compound; space group; system; theory; remark; result
a-Al₂O₃ with an OH site density of 7.2 sites/nm²; -; "isopropoxodimethylaluminium adsorbed on a full inhibitor layer of acetylacetone (enol) (bound by Hacac + OH* → C5H7O2* + H2O; 3.6 per nm²), slab cell with a surface area of 1.11 nm²"; transition-state theory on optB88-vdW//r2SCAN+rVV10; "not checked against measurements; one patch of a glass that a learned potential made; the slab has a lower form; with estimated vibrations"; "Arrhenius activation energy of molecular desorption (250 °C) 1.69 eV; log10 of the rate constant of molecular desorption in s⁻¹ (150 °C) 1.3; log10 of the rate constant of molecular desorption in s⁻¹ (250 °C) 5.2; log10 of the rate constant of molecular desorption in s⁻¹ (350 °C) 7.8"
polar orthorhombic (Pca21) Hf0.5Zr0.5O2 with Fe on 18.8% of the cation sites and compensating vacancies on 4.69% of the O sites; -; stress-free, one quasi-random Hf13Zr13Fe6O61 cell; PBEsol; "not checked against measurements; the gap is narrow, which makes responses unsure; an electronic state is unsure"; mean optical permittivity 5.84
amorphous SiO2 with 4.1 Si-CH3 per nm²; -; adsorbed atomic O, coverage 0.69 per nm²; r2SCAN on r2SCAN+rVV10 geometries; "one small patch, and a learned potential made the glass; at best metastable, as a reacted form is lower; a bond of the surface opens"; shift of the vacuum level by the adsorbate (relative to the adsorbate-free surface) 0.08 eV
indium monoantimonide (InSb); -; point defect Ru_In; HSE06; this method missed its lab check; "highest stable charge 1 e; lowest stable charge 0.00 e"
hafnium zirconate (HfZrO₄); Pc, No. 7; Sr_Hf–Hᵢ pair, polar orthorhombic phase, Hf and Zr in alternate (001) planes, charge -3, C1 symmetry, local vibrational mode: the highest of 3; RPBE at r2SCAN's lattice; -; harmonic wavenumber 1457 cm-1
SnCl₄ adsorbed on OH-terminated amorphous HfO₂ (6.7 OH nm⁻²); -; 0.84 intact molecules per nm²; r2SCAN+rVV10; "not checked against measurements; one small patch, and a learned potential made the glass"; adsorption energy (negative if bound) -2.24 eV
dissociative electron attachment to gas-phase CFBr₃ yielding Br⁻ and CFBr₂; -; -; CCSD(T)//ωB97X-D3(BJ); not checked against measurements; thermochemical threshold energy at 0 K -0.76 eV
scission of CH₃CHCH* into CH₂CHCH* and H* on the (100) face of the δ phase of Ni₂Si terminated by Ni (axes b < a < c); -; -; RPBE//rev-vdW-DF2; not checked against measurements; reaction energy (each species adsorbed separately) 0.56 eV
wz-ZnO with a cation-site Ca concentration of 8.33%; -; (0001) film, +1% epitaxial strain, one Zn₄₄Ca₄O₄₈ SQS supercell; PBEsol; not checked against measurements; longitudinal sound speed along c at open circuit 5.94 km/s
InGaZnO₄ in the amorphous state; -; "O atom (bonded to 2 In, 1 Ga and 1 Zn; 3.17 Å from the defect) at an O vacancy holding one H (charge -1; as H on metal; the missing O was bonded to 1 In, 1 Ga and 1 Zn; nearest metals In at 1.9 Å, Ga at 2.1 Å, Zn at 2.1 Å, Ga at 2.8 Å and Ga at 3.2 Å)"; LAK on r2SCAN geometries; "such values missed their lab check; a learned potential made the glass; it may ionize in a larger cell; metals trap two of the electrons, and in HSE06 such forms are almost never as stable as charge +1"; quadrupole coupling C_Q of ¹⁷O -1.96 MHz
cubic Laves phase LaRh₂; -; r2SCAN-relaxed structure; r2SCAN; -; product ρλ of resistivity and mean free path (constant mean free path) 17.9 ×10⁻¹⁶ Ω m²
aluminium nitride (AlN); -; point defect As_Al, charge -2, atom: N with 3 Al at 1.84 to 1.88 Å and 1 As at 2.02 Å, 2.0 Å from the defect; PBEsol ΔSCF on r2SCAN geometries; such values missed their lab check; core-level N 1s binding-energy shift (relative to the perfect crystal) -1.17 eV
beryllium–neon neutral-atom pair in isolation; -; most stable electronic state found, E = 0 for the dissociated atoms; scalar-relativistic CCSD(T); not checked against measurements; "interaction energy (0.05 Å apart) 8352.6 eV; interaction energy (0.07 Å apart) 5366.1 eV; interaction energy (0.1 Å apart) 3236.1 eV; interaction energy (0.125 Å apart) 2290.1 eV; interaction energy (0.15 Å apart) 1687.7 eV; interaction energy (0.2 Å apart) 995.4 eV"
clean (110)-oriented RuAl surface; -; "Cl atom (bonded to Sn, and to Ru of the surface; Cl-Sn 2.78 Å, Cl-surface Ru 2.40 Å) of intact adsorbed SnCl4, θ = 1.00 nm⁻²"; RPBE ΔSCF on r2SCAN+rVV10 geometries; "its lab check passed, but had no case like this; partly dissociated, with a bond stretched by over 18%; at best metastable, as a reacted form is lower"; core-level Cl 2p3/2 binding energy (from the Fermi level, calibrated to one measured line) 197.68 eV
pristine molybdenum (110) substrate; -; C atom (bonded to 2 H, O and C) of intact adsorbed BuOH, θ = 0.89 nm⁻²; PBEsol ΔSCF on r2SCAN+rVV10 geometries; its lab check passed, but had no case like this; core-level C 1s binding energy (from the Fermi level, calibrated to one measured line) 286.66 eV
gas-phase reaction Al(dmap)Cl2 → Al(dmap)Cl + Cl; -; dmap: 1-dimethylamino-2-propoxide; a collision-limit estimate on PBE0-D3(BJ) with Lindemann falloff; not checked against measurements; log10 of an upper bound on the rate constant in s⁻¹ (300 °C, in 100 Pa of N2) -29.6